Simulation summary

HSE06 run on monoclinic Nb₂Ti₃Cu₂O₁₂ (C2) finished: ΔH_f = -2.6 eV/atom
r2SCAN run on Cu2Te (Pmmn) finished: ΔH_f = 0.0 eV/atom [experiment: Cu2Te (phase not stated): formation enthalpy -10 kcal/mol (298 K)]
r2SCAN run on LiBe2AlGe4S8Cl8 (C2) finished: ΔH_f = -1.1 eV/atom
r2SCAN run on orthorhombic Ba₃Al₂TiO₁₀B₂F₂ (Amm2) finished: ΔH_f = -3.3 eV/atom
r2SCAN run on La4Tl3 (I4/mmm) finished: ΔH_f = -0.5 eV/atom
r2SCAN run on Co17Al15 (Fm-3m) finished: ΔH_f = -0.5 eV/atom
LDA run on trigonal Al₂B (P3̄m1) finished: ΔH_f = 0.0 eV/atom
r2SCAN+U+rVV10 run on tetragonal CoSr₂O₂I₂ (I4/mmm) finished: ΔH_f = -2.1 eV/atom